| Formula | Symmetry | Case | Method | Remark | Result |
|---|---|---|---|---|---|
| CuZn2Ge | Pmm2 | - | PBEsol | - | near-Fermi-level density of states (DOS, window half-width ≈ 0.2 eV) 0.301 states/eV per atom; Fermi-surface average of vF 9.218 10⁵ m/s; unscreened plasma energy averaged over polarisation directions 8.014 eV; ρ0λ averaged over transport directions 8.494 10⁻¹⁶ Ω m² |
| NiAu3 | P4/mmm | - | AM05 | - | near-Fermi-level density of states (DOS, window half-width ≈ 0.2 eV) 0.530 states/eV per atom; Fermi-surface average of vF 5.388 10⁵ m/s |
| L12 NbRu3 | - | -1.6% (111) biaxial strain | HSE06 | - | near-Fermi-level density of states (DOS, window half-width ≈ 0.2 eV) 0.857 states/eV per atom; Fermi-surface average of vF 6.207 10⁵ m/s; strain energy Es 15.23 meV atom⁻¹; mean in-plane stress σ∥ (positive = tensile) -11.05 GPa |
| BaAu2Sn2 | P2_1/m | - | HSE03+SOC | doubtful | near-Fermi-level density of states (DOS, window half-width ≈ 0.2 eV) 0.437 states/eV per atom |
| LaZrPd2Sb2 | P-3m1 | - | PBEsol+SOC | - | near-Fermi-level density of states (DOS, window half-width ≈ 0.2 eV) 0.540 states/eV per atom |
| LaAu2Ge2 | I4/mmm | - | PBEsol | - | near-Fermi-level density of states (DOS, window half-width ≈ 0.2 eV) 0.287 states/eV per atom; unscreened plasma energy averaged over polarisation directions 4.859 eV; bare in-plane plasma frequency ωp,ab 4.631 eV; Drude ħω_p (c-axis component) 5.285 eV; ρ0λ averaged over transport directions 17.31 10⁻¹⁶ Ω m²; ρλ perpendicular to the c-axis 19.27 10⁻¹⁶ Ω m² |
| Cs2ZnF5 | P4/mmm | +1% (001) biaxial strain | LDA | doubtful: the average over energy may be far from the value at the Fermi level itself, and can even change the other way | near-Fermi-level density of states (DOS, window half-width ≈ 0.2 eV) 0.889 states/eV per atom |
| alpha-titanium | - | -1.6% [1-100] uniaxial strain | vdW-DF3-opt2 | - | near-Fermi-level density of states (DOS, window half-width ≈ 0.2 eV) 1.149 states/eV per atom; Fermi-surface average of vF 2.667 10⁵ m/s; strain energy Es 2.114 meV atom⁻¹; tension-positive uniaxial stress -2.215 GPa |
| Sc3Cu2Zn | P4/mmm | - | LDA | - | near-Fermi-level density of states (DOS, window half-width ≈ 0.2 eV) 0.754 states/eV per atom |
| TiWPtAl5 | Pmm2 | - | HISS | - | near-Fermi-level density of states (DOS, window half-width ≈ 0.2 eV) 0.373 states/eV per atom |
| Sn3Ge2C | I-4m2 | -2% [001] uniaxial strain | optB88-vdW | - | near-Fermi-level density of states (DOS, window half-width ≈ 0.2 eV) 0.119 states/eV per atom |
| Ba3La | P-6m2 | on the lattice of Ba3Sr | r2SCAN | - | near-Fermi-level density of states (DOS, window half-width ≈ 0.2 eV) 1.865 states/eV per atom; unscreened plasma energy averaged over polarisation directions 2.013 eV; bare in-plane plasma frequency ωp,ab 2.102 eV; Drude ħω_p (c-axis component) 1.823 eV; ρ0λ averaged over transport directions 28.18 10⁻¹⁶ Ω m²; ρλ perpendicular to the c-axis 24.80 10⁻¹⁶ Ω m² |